Computed values

Within HSE06-D3//r²SCAN+rVV10, SiMe3(NHSiMe3) adsorbed on bare α-Al2O3(0001) (coverage 0.73 × 10¹⁴ cm⁻², molecular state) (remark: not checked against measurements) is found to have an adsorption energy (negative if bound) of -2.22 eV.
EtOH adsorbed on bare α-MoO3(010) (coverage 0.77 × 10¹⁴ cm⁻², molecular state) was studied in r²SCAN+rVV10, where its adsorption energy (negative if bound) equals -0.41 eV.
Within RPBE//rev-vdW-DF2, SiFI3 on the mixed nickel/silicon-terminated NiSi (111) surface (remark: the same calculation in rev-vdW-DF2 missed its lab check) is found to have an adsorption energy (negative if bound) of 0.30 eV and a formation energy (against HF(g), SiH4(g), HI(g) and H2(g)) of -2.51 eV.
trifluoroacetylacetone (enol) adsorbed on bare cubic TaN(100), distorted (coverage 0.65 × 10¹⁴ cm⁻², molecular state) was studied in r²SCAN+rVV10 (remark: this method missed its lab check; the thin slab distorts; the surface is metastable, as it has a lower form), where its adsorption energy (negative if bound) equals -4.02 eV.
Within rev-vdW-DF2, NO adsorbed on the Si-terminated TaSi2(10-12) surface (remark: this method missed its lab check; the surface itself rearranges) is found to have an adsorption energy (negative if bound) of -2.94 eV and a formation energy (against NH3(g), H2O(g) and H2(g)) of 1.28 eV.
Within HSE06-D3//r²SCAN+rVV10, Si(100)-(2×1) with one OH and one H on each dimer (OH all on the same side of the row) and adsorbed HfI4 (coverage 0.85 × 10¹⁴ cm⁻², molecular state) (remark: not checked against measurements) is found to have an adsorption energy (negative if bound) of -1.46 eV.
Zr(NEtMe)4 adsorbed on bare α-quartz SiO2(0001), closed by siloxane bridges (coverage 0.70 × 10¹⁴ cm⁻², molecular state) was studied in rev-vdW-DF2//r²SCAN+rVV10 (remark: not checked against measurements), where its adsorption energy (negative if bound) equals -0.70 eV.
Within ωB97M-V//r²SCAN+rVV10, Ge(100)-(2×1) with one OH and one H on each dimer (OH all on the same side of the row) and adsorbed BCl3 (coverage 0.78 × 10¹⁴ cm⁻², molecular state) (remark: not checked against measurements; at best metastable, as a reacted form is lower in r2SCAN+rVV10) is found to have an adsorption energy (negative if bound) of -1.57 eV.
AlMe3 adsorbed on a free monolayer of WSe2 (coverage 0.66 × 10¹⁴ cm⁻², molecular state) was studied in RPBE-D3//r²SCAN+rVV10 (remark: not checked against measurements; counts from the monomer, though the vapour can be largely dimers), where its adsorption energy (negative if bound) equals -0.63 eV.
N,N-dimethylsilylamine adsorbed on clean Cu(111) (coverage 1.14 × 10¹⁴ cm⁻², molecular state) was studied in RPA@PBEsol//r²SCAN+rVV10 (remark: not checked against measurements; the RPA's k-mesh may be too coarse), where its adsorption energy (negative if bound) equals -0.50 eV.
SiH2Cl2 adsorbed on Si/Ti-terminated C54-TiSi2(131) (axes a < b < c) was studied in optB88-vdW//rev-vdW-DF2 (remark: the same calculation in rev-vdW-DF2 missed its lab check; some starts fell apart, so it may be short-lived), where its adsorption energy (negative if bound) equals -1.58 eV and its formation energy (against HCl(g), SiH4(g) and H2(g)) equals -3.23 eV.
CH4 adsorbed on Si-terminated ZrSi2(021) (axes c < a < b) was studied in r²SCAN+rVV10//rev-vdW-DF2 (remark: the same calculation in rev-vdW-DF2 missed its lab check), where its adsorption energy (negative if bound) equals -0.13 eV.
Within HSE06-D3//r²SCAN+rVV10, Si2Cl6 adsorbed on β-Si3N4(0001) with 6.0 F and 6.0 NH per nm² (coverage 0.67 per nm², intact) (remark: not checked against measurements) is found to have an adsorption energy (negative if bound) of -0.69 eV.
Within rev-vdW-DF2//r²SCAN+rVV10, SiH3Cl on hydroxylated anatase TiO2(001) with 4.7 terminal OH per nm² (coverage 0.78 × 10¹⁴ cm⁻², molecular state) (remark: not checked against measurements; partly dissociated, with a bond stretched by over 18%; the real surface's reconstruction is left out) is found to have an adsorption energy (negative if bound) of -0.44 eV.
Within rev-vdW-DF2, benzotriazole adsorbed on Co(0001), with a full layer of H in fcc hollows (coverage 1.19 × 10¹⁴ cm⁻², molecular state) (remark: not checked against measurements) is found to have an adsorption energy (negative if bound) of -0.65 eV.
Within RPBE//rev-vdW-DF2, SiH4 adsorbed on Si-terminated Mo5Si3(110) (remark: the same calculation in rev-vdW-DF2 missed its lab check; some starts fell apart, so it may be short-lived) is found to have an adsorption energy (negative if bound) of -0.52 eV.
NH3/fluorinated w-ZnO(10-10) (11.9 F nm⁻²) (coverage 0.75 × 10¹⁴ cm⁻², molecular state) was studied in RPA@PBEsol//r²SCAN+rVV10 (remark: not checked against measurements; the surface is metastable, as it has a lower form; a bond of the surface opens), where its adsorption energy (negative if bound) equals -1.22 eV.
Within rev-vdW-DF2//r²SCAN+rVV10, SiMe4 adsorbed on a free monolayer of MoS2 (coverage 0.72 × 10¹⁴ cm⁻², molecular state) (remark: not checked against measurements) is found to have an adsorption energy (negative if bound) of -0.34 eV.
EtSH adsorbed on W(110), with half a layer of O in threefold hollows (2×1) (coverage 0.88 × 10¹⁴ cm⁻², molecular state) was studied in vdW-DF2 (remark: not checked against measurements; at best metastable, as a reacted form is lower in r2SCAN+rVV10), where its adsorption energy (negative if bound) equals -0.64 eV.
MoO2Cl2 on monoclinic HfO2(001) after fluorination to 7.6 bridging F per square nanometre (coverage 0.95 × 10¹⁴ cm⁻², molecular state) was studied in RPA+rSE@PBEsol//r²SCAN+rVV10 (remark: not checked against measurements; partly dissociated, with a bond stretched by over 18%; one of several forms of this termination; the surface is metastable, as it has a lower form), where its adsorption energy (negative if bound) equals -2.37 eV.
Within HSE06-D3//r²SCAN+rVV10, N2O adsorbed on AlN(0001), with NH2 on three in four of the top Al atoms and NH3 on the rest (coverage 1.00 per nm², intact) (remark: not checked against measurements; the slab has an unscreened polarization field) is found to have an adsorption energy (negative if bound) of -0.20 eV.
Within optB88-vdW//rev-vdW-DF2, H2 adsorbed on Al-terminated θ-CuAl2(001) precovered with 9.6 Cl per nm² (1.46 nm² cell) (remark: the same calculation in rev-vdW-DF2 missed its lab check on clean surfaces; the surface itself rearranges; the layer has a lower arrangement that the search missed; may include a further rebuilding of the surface) is found to have an adsorption energy (negative if bound) of -0.19 eV and a change in adsorption energy from the clean surface (positive if weaker) of -0.12 eV.
HfCl4 on clean RuO2(110) (coverage 0.85 × 10¹⁴ cm⁻², molecular state) was studied in rev-vdW-DF2 (remark: the same calculation in r2SCAN+rVV10 missed its lab check; partly dissociated, with a bond stretched by over 18%), where its adsorption energy (negative if bound) equals -3.06 eV.
the NH3/CoSi2(111) adsorption system, bare substrate with Si-Co-Si trilayer termination (coverage 0.91 × 10¹⁴ cm⁻², molecular state) was studied in r²SCAN+rVV10 (remark: not checked against measurements), where its adsorption energy (negative if bound) equals -1.19 eV.